gaseous SiH3(nBu), name: butylsilane by binary-encounter-Bethe (BEB) theory on G0W0 levels//ωB97X-D3(BJ) (remark: not checked against measurements) -> 12 eV total electron ionisation (EI) cross-section 0.131 Å², 15 eV total electron ionisation (EI) cross-section 1.94 Å², 20 eV total electron ionisation (EI) cross-section 5.86 Å², 30 eV total electron ionisation (EI) cross-section 11.5 Å², 50 eV total electron ionisation (EI) cross-section 15.6 Å², 70 eV total electron ionisation (EI) cross-section 16.3 Å²
H3PO4-assisted hydrolysis of the Si-O bond of Si(C6H5)(OH)2-OSiH3 in water (cluster model of a low-k film or silane monolayer), 3 further explicit waters, etchant at 1 mol/L, associative path by ωB97M-V/SMD//B3LYP-D4 (remark: this method missed its lab check) -> ΔG of the reactant complex vs. separated reactants (25 °C) 24.0 kJ mol⁻¹, relative Gibbs energy of TS1 (Si-O formation, 25 °C, separated reactants taken as zero) 71.7 kJ mol⁻¹, relative free energy ΔG of the adduct IM1 at 25 °C (separated reactants taken as zero) 63.1 kJ mol⁻¹, ΔG of the second intermediate vs. separated reactants (adduct, 25 °C) 87.7 kJ mol⁻¹, ΔG of the product complex vs. separated reactants (25 °C) 35.8 kJ mol⁻¹
c-boron nitride, V_{N}-C_{N} pair, charge -1, spin 1/2, about Cs symmetry, nucleus: B with 3 N at 1.53 to 1.60 Å, with the most spin by DFT-HSE06 (remark: the sign means little, as η is near 1) -> ¹¹B quadrupolar coupling constant CQ 0.39 MHz, quadrupolar asymmetry parameter ηQ 0.98
anatase TiO2 co-doped with 1 Pb and 2 Ta on Ti sites per 16 formula units, lowest arrangement found, stress-free, space group P1, the ideal anatase cell's axes a ≤ b by r2SCAN+rVV10 (remark: not checked against measurements; includes local shifts around the defects) -> site-averaged Ti polar displacement δa 0.018 Å, b component of the average Ti polar displacement 0.004 Å, site-averaged Ti polar displacement δc 0.002 Å
a-In–Ga–Zn–O with cation ratio In:Ga:Zn = 2:1:2, O atom (bonded to 1 In, 1 Ga and 2 Zn at 1.97 to 2.16 Å), defect-free, quenched sample 6 by LAK on r2SCAN geometries (remark: such values missed their lab check; a learned potential made the glass) -> C_Q (e²qQ/h) of ¹⁷O 2.72 MHz
Co2Si in amorphous form, melt-quenched, begun with parallel moments by DFT-PBEsol (remark: a learned potential made the glass) -> minimum Si–Si interatomic distance 2.40 Å, d_min(Si–Co) 2.12 Å, minimum Co–Co interatomic distance 2.22 Å
amorphous organosilicate dielectric (SiCOH) containing one -CH3 group per silicon atom (simulated as Si22C22O33H66), reaction Si-CH3 + H2S → Si-SH + CH4 of one molecule with one Si-CH3 bond, at one 1.85 Å bond picked as typical, with the attacked Si bonded to 3 O and 1 C, and the leaving C to 3 H and 1 Si at angles of 110°, 111° and 112° to the bond by transition-state theory on r2SCAN+rVV10 (remark: not checked against measurements; the glass is a bond-switching model; no tunnelling or back reaction) -> log10 of the frequency factor in s⁻¹ at 900 °C, zero-point term included 12.0
diamond (111) slab with every top-layer C capped by a single H, band of the torsion of CH3 bonded to N (mixed with the skeletal bend at Hf bonded to C and three N; Hf-N stretch of N bonded to two C and Hf; the lower in wavenumber of 2 such; one mode per cell) at the reacting site after the step C-H* + Hf(NMe2)4 → C-Hf(NMe2)3* + HNMe2, 0.9 nm² cell by DFT-PBEsol (remark: not checked against measurements; the product may have lower forms; less sure, as it couples to atoms that were held) -> integrated IR absorption intensity per cell, polarised along the surface normal 4.5 km/mol
bare Cu2O(111) surface, Si atom (in SiH3; bonded to 3 H, and to O and 2 Cu of the surface) of reacted Si2H6 (split into SiH3 (on Cu and O) and SiH3 (on Cu)), coverage 0.81 per nm² by HSE06 ΔSCF on r2SCAN+rVV10 geometries (remark: its lab check passed, but had no case like this; another termination may be more stable; the surface is metastable, as it has a lower form; includes a rearrangement of the slab; other products may be lower) -> Si 2p3/2 BE (vs. E_vac of the adsorbate-free surface, one-point calibration to experiment) 106.90 eV
ligand swap between (COD)PtH(CH3) and BH3 in the gas phase, forming (COD)PtH2 + BH2CH3, cod: 1,5-cyclooctadiene by transition-state theory with Eckart tunneling on PBE0-D3(BJ)//ωB97X-D3(BJ) (remark: not checked against measurements; overstated, as the saddle lies below the reactants) -> log10 rate constant (cm3 molecule-1 s-1, 100 °C, high-P limit) -10.7, log10 rate constant (cm3 molecule-1 s-1, 200 °C, high-P limit) -11.4, log10 rate constant (cm3 molecule-1 s-1, 300 °C, high-P limit) -11.8, log10 rate constant (cm3 molecule-1 s-1, 400 °C, high-P limit) -12.0
reaction Ru(PhEt)(chd)* → Ru(cyclo[C(CHCH3)CHCHCHCHCH])(chd)* + H* on Ru(10-11), PhEt: ethylbenzene, chd: 1,3-cyclohexadiene by r2SCAN+rVV10//rev-vdW-DF2 (remark: the same calculation in rev-vdW-DF2 missed its lab check; an adsorbed state has a lower form, perhaps behind a barrier) -> activation energy (Ea) relative to the adsorbed reactant state 0.34 eV
gaseous ZnMe2(NH3), name: amminedimethylzinc by binary-encounter-Bethe (BEB) theory on G0W0 levels//ωB97X-D3(BJ) (remark: not checked against measurements) -> 70 eV total electron ionisation (EI) cross-section 13.3 Å², 100 eV total electron ionisation (EI) cross-section 13.2 Å², 200 eV total electron ionisation (EI) cross-section 10.9 Å², 500 eV total electron ionisation (EI) cross-section 6.83 Å², 1000 eV total electron ionisation (EI) cross-section 4.30 Å²